First-principles data

Q: What does constrained RPA (on r²SCAN's bands without spin) give for elpasolite Rb2NaCoF6 (bands: r2scan)?
A: The Hubbard parameter U of the frontier d bands in the constrained random-phase approximation is 6.6 eV, the Hund's exchange JH of the frontier d bands from constrained RPA is 0.52 eV and the cRPA U/W ratio of the frontier d bands is 2.38.